Calculated properties

r²SCAN+rVV10 gives AgMg(110) on a WSi2(001) substrate a W_sep of 2.27 J/m2, a work of adhesion (capped at twice the metal surface energy) of 2.18 J/m2, a Young–Dupré contact angle of 0 deg and an equilibrium interface separation d_eq of 2.15 Å. r²SCAN+rVV10 gives a film of TiIr3(100) on Cu2CdSiTe4(001) (remark: this method failed a lab check: work of separation) a W_sep of 2.71 J/m2.